wurtzite AlN [P6_3mc, hexagonal], Mg_Al–Y_Al pair, charge 0, spin 1/2, about Cs symmetry, nucleus: Al with 4 N at 1.85 to 1.88 Å, 1.87 Å from the atom with the most spin, mean of 2 alike by DD-PBE0 on HSE06 geometries (remark: the isotropic part lacks core polarization) -> ²⁷Al isotropic hyperfine coupling constant -26.1 MHz, b(²⁷Al) = (A∥ − A_iso)/2 0.78 MHz
alpha-Al2O3 [R-3c], Mn on Al's site, charge -1, spin 5/2, about C3 symmetry, nucleus: Al with 6 O at 1.80 to 2.00 Å, 3.16 Å from the atom with the most spin, mean of 3 alike by HSE (remark: the isotropic part lacks core polarization) -> ²⁷Al isotropic hyperfine coupling constant 1.26 MHz, b(²⁷Al) = (A∥ − A_iso)/2 0.63 MHz